Simulation summary

At the DFT (r2SCAN) level, Rh_{Al} in alpha-Al2O3 [R-3c, no. 167] (spin-polarized, total moment 1 μB at charge state -3 and 0 μB at charge state -4) (remark: one charge is never the lowest (negative U); an unsure charge correction; such energies were too low in their lab check) shows a vertical photoionization energy (electron release from charge -4) of 2.28 eV and a vertical emission energy if radiative (hole capture at charge -4) of 4.87 eV.

According to scalar-relativistic r2SCAN, the hydrogen–manganese neutral-atom pair in isolation (unrestricted formalism, lowest electronic state obtained) has a net number of unpaired spins (1.2 Å apart) of 4.